We ran DFT (LDA) on elemental selenium (Se) [C2/m, #12] (3 GPa) and found that its average Fermi velocity is 6.638 10⁵ m/s. When Cd3Al [P4/mmm, #123] is calculated with DFT-PBE (remark: doubtful), the average Fermi velocity is 12.44 10⁵ m/s. When SnPbGe2 [Pmm2] is calculated with DFT-PBEsol, the average Fermi velocity is 9.288 10⁵ m/s. When AlCu [Pmmn, #59] is calculated with TPSS (remark: doubtful), the average Fermi velocity is 8.091 10⁵ m/s. When AuZn3 [Pm-3m, #221] is calculated with LDA (VWN), the average Fermi velocity is 12.03 10⁵ m/s. We ran DFT-PBE on hcp aluminium [P63/mmc, #194] (starting from hexagonal close packing) (remark: doubtful) and found that its average Fermi velocity is 14.72 10⁵ m/s. When MnFeSe2 [P-3m1, #164] is calculated with DFT-PBE, the average Fermi velocity is 2.809 10⁵ m/s and the largest atomic spin magnetic moment is 3.719 μ_B. We ran DFT-PBEsol on PtCoOSe [R3m, #160] and found that its average Fermi velocity is 3.009 10⁵ m/s. When LiCd [Pm-3m] is calculated with DFT-PBE (remark: doubtful), the average Fermi velocity is 10.98 10⁵ m/s. When MgGePBi [R3m, #160] (under uniaxial strain of +0.8% in the [1-100] direction) is calculated with PBE+D3(BJ), the average Fermi velocity is 7.504 10⁵ m/s. When FePtNi [I4mm, #107] is calculated with DFT (r2SCAN), the average Fermi velocity is 3.484 10⁵ m/s and the largest atomic spin magnetic moment is 3.255 μ_B. We ran DFT-PBEsol on Ag3In [Cmmm, #65] (remark: doubtful) and found that its average Fermi velocity is 10.29 10⁵ m/s.